post-perovskite magnesium metasilicate, +2.4% uniaxial strain along [100], other dimensions held
functional: DFT-HSE06
electron effective mass m*: 0.38 mₑ

MgCd₂WN₄ (I4̄2m)
functional: MS-B86bl
electron effective mass m*: 0.50 mₑ

BaAl₂PbO₆ (R3̄)
functional: DFT (LDA)
electron effective mass m*: 0.48 mₑ

C₆H₅NO₃ (P2₁/m), at 1 GPa
functional: TPSS
electron effective mass m*: 2.30 mₑ